tetragonal ZnAl2Se4 (zinc aluminum selenide) (#82) by HSE06 hybrid DFT (remark: doubtful: it includes the strain energy of another functional's geometry) => E_form -1.0 eV/atom
monoclinic NbSn2PtS8 (niobium tin platinum sulfide) (#10) by r2SCAN meta-GGA (remark: doubtful: it includes the strain energy of another functional's geometry) => E_form -0.6 eV/atom
rhombohedral Ga4NP3 (#160) by GGA-PBEsol => E_form -0.3 eV/atom
triclinic Ag2PbS3SeSi (#1) by HSE06 hybrid DFT => E_form -0.5 eV/atom
Cd2HgS3 (P63mc) by PET-OMat-S (machine-learned potential) => E_form -0.5 eV/atom
rhombohedral K2InBiBr6 (potassium indium bismuth bromide) (#146) by DFT-LDA => E_form -1.4 eV/atom
YZrAs2 (R-3m) by RPA@r2SCAN => E_form -1.5 eV/atom
tetragonal InAu2Al intermetallic (#123) by optB86b-vdW (remark: doubtful: it includes the strain energy of another functional's geometry) => E_form -0.1 eV/atom
rhombohedral AsMgSe3 (#148) by mBEEF (remark: doubtful: it includes the strain energy of another functional's geometry) => E_form -0.6 eV/atom
tetragonal Cu2AuBiSe4 (copper gold bismuth selenide) (#121) by r2SCAN+rVV10 => E_form -0.1 eV/atom
orthorhombic CN3VW3 (#38) by r2SCAN meta-GGA => E_form -0.5 eV/atom
trigonal C3CrSiTa (#156) by GGA-PBEsol => E_form 0.2 eV/atom
tetragonal Ti4ZrC4 (titanium zirconium carbide) (#87) by GGA-PBEsol => E_form -0.9 eV/atom
orthorhombic Mg3S2Te (#36) by TPSS (remark: doubtful: it includes the strain energy of another functional's geometry) => E_form -1.3 eV/atom
monoclinic BaLaNbO6Sr (#8) by HSE06 hybrid DFT => E_form -3.1 eV/atom
tetragonal Zn3Al2 intermetallic (#139) by r2SCAN meta-GGA => E_form 0.0 eV/atom